Computed values

Compound & Case & Method & Remark & Result \\
\hline
a-HfO$_2$ with an OH site density of 6.7 sites/nm² & reaction Hf(NMe2)4 → HfC8H24N4(H)* (in which the surface's O-H bond parts, with what it took from the surface in brackets; Hf(NMe2)4 = tetrakis(dimethylamido)hafnium) at a full inhibitor layer of hexafluoroacetylacetone (enol) (bound by Hhfac + OH* → C5HO2F6* + H2O; 2.5 per nm²), 1.19 nm² supercell, gas pressure 10 Pa & transition-state theory on rev-vdW-DF2//r²SCAN+rVV10 & not checked against measurements; an unconfirmed saddle; one patch of a glass that a learned potential made; other bonds change too; with estimated vibrations & lg(k$_{rev}$/s⁻¹), T = 250 °C 10.4 \\
SiO$_2$(101) (α-cristobalite) with a surface hydroxyl density of 4.9 nm⁻² in the form of single silanols & etch step (*NH)2(*O)SiF + CH3F(g) → (*NH)(*O)SiF2 + *NH(CH3) (CH3F breaking the Si-N back bond; NH in place of two of the site's O neighbours), A = 1.63 nm² per surface cell & ωB97M-V//r²SCAN+rVV10 with a CCSD(T) cluster correction & not checked against measurements & initial-state adsorption energy E$_{ads}$ (negative values indicate binding) -0.47 eV; reaction energy from the separated reactants to the product 0.07 eV \\